Formula & Symmetry & System & Theory & Remark & Result \\
\hline
4H-SiC & P63mc & B on Si's site next to Ge on Si's site, 4H polytype, charge 0, spin 1/2, on the hexagonal site of Si and the hexagonal site of Si, about C1 symmetry, nucleus: C with 4 Si at 1.89 to 1.90 Å, 2.96 Å from the atom with the most spin & PBEsol on HSE06 geometries & - & isotropic ¹³C hyperfine coupling a 8.85 MHz; axial ¹³C hyperfine coupling b (A∥ = a + 2b) 6.46 MHz; net spin on the atom (in its Voronoi cell) 0.059 electrons \\
a single Co adatom on Cu(100) with Ru in a quarter of its top layer & - & - & transition-state theory on PBEsol & not checked against measurements; the added element's arrangement is assumed; the prefactor is assumed, and may be tenfold off & rate per path of exchange with a surface atom (25 °C) 0.20 s⁻¹; rate per path of exchange with a surface atom (100 °C) 97 s⁻¹; rate per path of exchange with a surface atom (250 °C) 110000 s⁻¹; rate per path of exchange with a surface atom (400 °C) 5.6e+06 s⁻¹ \\
hydroxylated monoclinic HfO$_{2}$(001), with 7.6 bridging OH per nm² & - & reaction O-AlEt2* + H2O → O-AlEt(OH)* + C2H6 (co-reactant's ligand exchange; following O-H* + AlEt3 → O-AlEt2* + C2H6; the grafted Al is bonded to two O of the surface), 1.06 nm² supercell & transition-state theory on RPBE//r²SCAN+rVV10 & r2SCAN+rVV10 missed its lab check on barriers; the barrier may be largely the molecule's release from another site & log10 of the rate of crossing the barrier in s⁻¹ (from the gas at 1 Torr, per free site, 200 °C) -2.8; log10 of the rate of crossing the barrier in s⁻¹ (from the gas at 1 Torr, per free site, 300 °C) -2.1; log10 of the rate of crossing the barrier in s⁻¹ (from the gas at 1 Torr, per free site, 400 °C) -1.6; log10 of the rate constant of crossing the barrier in s⁻¹ (from the adsorbed state, 100 °C) 3.4; log10 of the rate constant of crossing the barrier in s⁻¹ (from the adsorbed state, 200 °C) 5.1; log10 of the rate constant of crossing the barrier in s⁻¹ (from the adsorbed state, 300 °C) 6.2 \\
atomic H adsorbate on the Si termination of NiSi$_{2}$(111) after preadsorption of Ni to an areal density of 15.6 atoms/nm² & - & surface cell area 1.15 nm² & rev-vdW-DF2 & this method missed its lab check on clean surfaces & formation energy (against H2(g)) 0.03 eV; change in adsorption energy from the clean surface (positive if weaker) 0.31 eV \\
O vacancy near the a-HfO$_{2}$/monolayer-WS$_{2}$ interface & - & 3.2 Å into the amorphous HfO2 from interface 1, total charge 0, reaction: among the atoms of the O vacancy + H2, a step that breaks Hf-H and forms Hf-H & r²SCAN+rVV10 & one path at one site in one model; the start was held apart, and is no minimum; not checked against measurements & energy of the initial state relative to the neutral site alone and H2 in the gas -0.42 eV \\
YAl$_{3}$N$_{4}$ & Cm, No. 8 & strontium incorporated on the aluminum sublattice, alloy with ordered site occupancy, 2a crystallographic site with 4 adjacent nitrogen atoms, 1.96 Å away on average & r²SCAN with HSE06 band edges & a lower state may be missing; a further charge may be stable; this method missed its lab check & highest stable charge 0.00 e; lowest stable charge -1 e \\
amorphous In-Zn-O with In:Zn = 5:1 & - & O atom (bonded to 3 In and 1 Zn; 3.86 Å from the defect) at an O vacancy holding one H (charge -1; as H on metal; the missing O was bonded to 4 In; nearest metals In at 1.7 Å, In at 2.4 Å, In at 2.4 Å, In at 2.8 Å and Zn at 3.4 Å) & LAK on r²SCAN geometries & such values missed their lab check; a learned potential made the glass; metals trap two of the electrons, and in HSE06 such forms are almost never as stable as charge +1 & quadrupole coupling C_Q of ¹⁷O -1.06 MHz \\
amorphous In-Ga-Zn-O (In:Ga:Zn = 3:2:1) & - & O atom (bonded to 1 In and 2 Ga; 3.16 Å from the defect) at an O vacancy (charge +2; the missing O was bonded to 1 In and 2 Ga; nearest metals In at 2.2 Å, Ga at 2.4 Å, Ga at 3.2 Å, In at 3.7 Å and Ga at 3.8 Å) & LAK on r²SCAN geometries & such values missed their lab check; a learned potential made the glass & quadrupole coupling C_Q of ¹⁷O 3.45 MHz \\
amorphous Ga-Zn oxide (Ga:Zn = 1:1) & - & Ga atom (bonded to 4 O; 2.53 Å from the defect) at interstitial H (charge +1; as a hydroxyl; nearest metals Ga at 2.4 Å, Ga at 2.5 Å, Ga at 2.6 Å, Zn at 2.9 Å and Zn at 3.1 Å) & HSE06 on r²SCAN geometries & such values missed their lab check; a learned potential made the glass; includes a lasting rearrangement of the glass & quadrupole coupling C_Q of ⁷¹Ga -21.9 MHz \\
otherwise clean InSb(110) & - & reaction C2H5* → H* + C2H4(g) (β-hydride elimination; the group's β H atom goes to a surface Sb atom that is three or more bonds from its site) at two bonded surface atoms (In-C2H5 and bare Sb), 1.80 nm² cell & HSE06-D3(BJ)//r²SCAN+rVV10 & not checked against measurements & desorption energy of the gaseous product 0.24 eV \\
reaction N2H4* → 2 NH2* on Ir(111) precovered with 1.9 hfac per nm² & - & 1.61 nm² cell, hfac: hexafluoroacetylacetonate & harmonic transition-state theory on rev-vdW-DF2 & this method missed its lab check on clean surfaces' barriers; the barrier may be too low, as DFT didn't follow the whole path; any barrier to entering the layer is left out & log10 of the reaction probability per collision from the gas (300 °C, if the layer doesn't block it) 0.0 \\
hexagonal germanium oxide & - & nitrogen incorporated on the oxygen sublattice neighboring hafnium incorporated on the germanium sublattice, most stable geometry for each charge state & DD-r²SCAN & the supercell may bias an open shell's anisotropy; not checked against measurements & slope of the formation energy with tensile biaxial strain in the (001) plane (charge +1, Fermi level at the valence band top) -52 meV/%; slope of the formation energy with tensile strain under uniaxial stress along [100] (charge +1, Fermi level at the valence band top, minimum over orientations) -74 meV/%; slope of the formation energy with tensile strain under uniaxial stress along [100] (charge +1, Fermi level at the valence band top, maximum over orientations) 45 meV/% \\
chlorine substituting for oxygen in amorphous indium gallium oxide with In:Ga = 1:5 & - & O site, d(Ga–O) = 1.84, 1.84, 1.92 Å in the defect-free cell & HSE06 (relaxed in HSE06) & a learned potential made the glass; not checked against measurements; one site in one model; includes a lasting rearrangement of the glass & Fermi level, counted upwards from the conduction band minimum, at which the ion takes two electrons and parts into a neutral O vacancy and a distant ion (charge +1) 0.30 eV \\
wurtzite beryllia & - & boron incorporated on the oxygen sublattice, defect charge -3, concentration 1e20 cm⁻³, carrier-phonon scattering not included & r²SCAN + T-matrix and Boltzmann transport & this method missed its lab check on dopants that give free carriers; the defect's scattering is probably a little low & mean phonon-defect scattering rate from the force-constant change alone (3 THz) 1.7 ns⁻¹; mean phonon-defect scattering rate from the force-constant change alone (4 THz) 6.6 ns⁻¹; mean phonon-defect scattering rate from the force-constant change alone (6 THz) 120 ns⁻¹; mean phonon-defect scattering rate from the force-constant change alone (8 THz) 120 ns⁻¹; mean phonon-defect scattering rate from the force-constant change alone (12 THz) 230 ns⁻¹; mean phonon-defect scattering rate from the force-constant change alone (16 THz) 270 ns⁻¹ \\
beta-Ga2O3 & C2/m & Fe on Ga's site, charge -1, spin 2, on the Ga site with 6 O at a mean 2.00 Å, about Cs symmetry, nucleus: Ga with 6 O at 1.95 to 2.10 Å, 3.11 Å from the atom with the most spin, mean of 2 alike & r²SCAN on HSE06 geometries & the isotropic part lacks core polarization; in a test radical the isotropic part was over 25% off the all-electron value & isotropic ⁶⁹Ga hyperfine coupling a 2.88 MHz; axial ⁶⁹Ga hyperfine coupling b (A∥ = a + 2b) 0.60 MHz \\
amorphous In-Zn-O with In:Zn = 1:2 & - & O atom (bonded to 1 In and 3 Zn; 3.09 Å from the defect) at interstitial H (charge +1; as a hydroxyl; nearest metals Zn at 2.3 Å, In at 2.7 Å, Zn at 2.8 Å, In at 2.9 Å and Zn at 3.0 Å) & HSE06 on r²SCAN geometries & such values missed their lab check; a learned potential made the glass; includes a lasting rearrangement of the glass & quadrupole coupling C_Q of ¹⁷O -2.42 MHz \\
activated complex through which TiI₄ and Ga(CH₃)₃ exchange ligands in the gas phase to form Ti(CH₃)I₃ and Ga(CH₃)₂I & - & elementary reaction 2 of 2 in the spin-singlet route & ωB97X-D3(BJ) & - & magnitude of the imaginary frequency 52 cm-1; total Hirshfeld charge on the first reactant's atoms -0.15 e \\
the reaction 3/2 [Al(N(CH3)2)3]2(g) + 2 Ni(CO)4(g) → Ni2Al3(s) + 9 CH3NCH2(g) + 8 CO(g) + 9/2 H2(g) & - & - & r²SCAN+rVV10//rev-vdW-DF2 & this method missed its lab check, putting depositions too far uphill & electronic reaction energy 20.20 eV; reaction free energy with each gas at 1 bar (200 °C) 5.28 eV; reaction free energy with each gas at 1 bar (300 °C) 2.61 eV; reaction free energy with each gas at 1 bar (400 °C) -0.06 eV \\
Si dangling bond (backed by two Si and one O) with added F near the interface of HfO2/SiO2 on Si(001) (model 2) & - & interface 1 (SiO$_{2}$ on the upper Si(001) face), 0.6 Å into the Si & HSE & one site in one model & net spin moment (charge state 0) 0.00 μB; length of the F atom's shortest bond, to Si (charge state 0) 1.600 Å; intrinsic atomic orbital (IAO) charge of the F atom (charge state 0) -0.54 e \\
aqueous cleavage of the Ge-Si bond of GeH-Si at a corner of a ten-atom cage cut from silicon and capped with H, as on a (111) face, with Si elsewhere (a cluster model of SiGe) by OH⁻ & - & 3 more waters included explicitly, 1 mol dm⁻³ etchant, proceeds directly with no adduct & ωB97M-V/SMD//B3LYP-D4 & this method missed its lab check & electronic energy of the first transition state relative to the separated reactants (Ge-O forms and Ge-Si breaks) 55.0 kJ/mol \\
bcc Mo Σ9 (114)[1$\bar{1}$0] symmetric tilt grain boundary, Cl diffusion & - & - & RPBE & the same calculation in r2SCAN missed its lab check & migration barrier of the pair of substitutional Cl and a vacancy on Mo sites (along [1-10]) 1.33 eV; migration barrier of the pair of substitutional Cl and a vacancy on Mo sites (along [22-1]) 1.48 eV; migration barrier of the Cl interstitial or interstitialcy (along [1-10]) 1.23 eV; migration barrier of the Cl interstitial or interstitialcy (along [22-1]) 3.07 eV \\
OsAl & Pm$\bar{3}$m, No. 221 & rhodium diffusing by the vacancy mechanism, Al-site substitutional–vacancy pair, vacancy also on the Al site & optB86b-vdW on r²SCAN geometries & not checked against measurements; a lower, disordered structure isn't counted; in the lowest pair an atom of Os has filled the Al vacancy and left its own site empty & solute-vacancy binding energy (positive if they attract) 0.89 eV \\
wurtzite GaN & P63mc & Nb on Ga's site, in its lowest form at each charge & HSEsol & not checked against measurements & lowest principal value of the elastic dipole (positive if it expands the crystal) (charge +2, Fermi level at the valence band top) 2.1 eV; middle principal value of the elastic dipole (positive if it expands the crystal) (charge +2, Fermi level at the valence band top) 11.3 eV; highest principal value of the elastic dipole (positive if it expands the crystal) (charge +2, Fermi level at the valence band top) 11.3 eV \\
sodium in place of an ruthenium atom in amorphous Ru$_{50}$Zr$_{50}$ & - & averaged over sites & PBEsol on r²SCAN geometries & not checked against measurements; a learned potential made the glass; sites were chosen for an easy hop of the host's atom & binding energy to a neighbouring Ru vacancy (positive if they attract) 0.31 eV \\
amorphous In-Ga-O with In:Ga = 1:2 & - & O atom (neighbours Ga at 2.02 Å (which has 5 O), Ga at 2.04 Å (5 O), In at 2.17 Å (5 O), In at 2.24 Å (5 O); 2.66 Å from the defect) at an O vacancy holding one H (charge -1; as H on metal; the missing O was bonded to 3 In and 1 Ga; nearest metals Ga at 1.8 Å, In at 2.2 Å, In at 2.4 Å, In at 2.7 Å and Ga at 2.8 Å) & LAK on r²SCAN geometries & such values missed their lab check; a learned potential made the glass; metals trap two of the electrons, and in HSE06 such forms are almost never as stable as charge +1; includes a lasting rearrangement of the glass & quadrupole coupling C_Q of ¹⁷O -1.90 MHz; field-gradient asymmetry η 0.81 \\
Hf$_{0.5}$Zr$_{0.5}$O$_{2}$ (orthorhombic, Pca21, polar) with 1.56% of the anions replaced by Se & - & zero external stress, random alloy modelled by one Hf$_{16}$Zr$_{16}$O$_{63}$Se SQS & r²SCAN+rVV10 & not checked against measurements & lattice constant a 5.263 Å; lattice constant b 5.070 Å; lattice constant c 5.089 Å \\
rearranged form of amorphous Si3N4 with NH2 and NH, then modified (added HF: 3.4 per nm²) & - & recoil ejection of SiF(NH2) from the surface, kick along the outward normal to the group SiF(NH2) as a whole, which has 2 Si-N bonds to the surface and whose Si lies 2.02 Å below the highest atom, 1.16 nm² cell at 0 K, one trajectory after a recoil of 14.58 eV & r²SCAN molecular dynamics & a learned potential made the glass & greatest force pulling the SiF(NH2) back 8.31 eV/Å; rise of the SiF(NH2) at the greatest force 0.920 Å; angle of its flight from the normal (as the SiF(NH2) comes clear) 19 degrees; kinetic energy of its lateral motion (as the SiF(NH2) comes clear) 0.07 eV; kinetic energy of its rotation and vibration (as the SiF(NH2) comes clear) 0.84 eV; kinetic energy of the slab (as the SiF(NH2) comes clear) 2.52 eV \\
F-passivated 2×1 Si(100) surface with each dimer atom capped by a single F & - & one impact of a neutral 5 eV F atom, θ = 0°, impact point 0.1 Å from the uppermost Si atom, impact parameter 0.59 Å to an F at +1.5 Å and 0.10 Å to an Si at 0 Å relative to the top, T$_{s}$ = 0 K, depth positive below the highest host atom, negative above & r²SCAN molecular dynamics & the total energy wasn't well conserved; one trajectory, not a mean & gain in potential energy (at 459.1 fs) -0.23 eV \\
amorphous In-Ga-Zn-O (In:Ga:Zn = 1:1:2) & - & O atom (neighbours Ga at 1.93 Å (which has 3 O), Zn at 1.96 Å (4 O), In at 2.13 Å (5 O), Zn at 2.25 Å (5 O); 3.06 Å from the defect) at an O vacancy (charge 0; the missing O was bonded to 2 Ga and 1 Zn; nearest metals Ga at 1.5 Å, Ga at 1.7 Å, Zn at 2.0 Å, Zn at 3.5 Å and Ga at 3.6 Å) & LAK with a full core hole on r²SCAN geometries & such values missed their lab check; a learned potential made the glass & shift of the onset of the O K-edge absorption (relative to the same atom without the defect) -0.63 eV; shift of the centroid of the O K-edge absorption (relative to the same atom without the defect) 0.09 eV \\
the gas-phase ligand exchange Rh(hfac)(CO)2 + AlCl3 → RhCl(CO)2 + Al(hfac)Cl2 & - & hfac: hexafluoroacetylacetonate & ωB97X-D3(BJ) & - & reaction entropy at 298 K and 1 bar 21.1 J/(mol K); zero-point contribution to the reaction enthalpy -0.2 kJ/mol \\
single Ir adatom at a type-A step edge (square microfacet) of Re(0001) & - & - & transition-state theory on r²SCAN+rVV10 & this method missed its lab check on barriers & rate per path of descending the step by a hop (25 °C) 1.2e-05 s⁻¹; rate per path of descending the step by a hop (100 °C) 0.036 s⁻¹; rate per path of descending the step by a hop (250 °C) 350 s⁻¹; rate per path of descending the step by a hop (400 °C) 56000 s⁻¹ \\
the reaction H2O* → OH* + H* on Ru(0001) precovered with 2.9 CH2CHCH2 per nm² & - & 1.02 nm² cell & r²SCAN+rVV10//rev-vdW-DF2 & the same calculation in rev-vdW-DF2 missed its lab check on clean surfaces' barriers & activation barrier from the adsorbed reactant 0.62 eV; reverse activation barrier from the separately adsorbed products 1.34 eV \\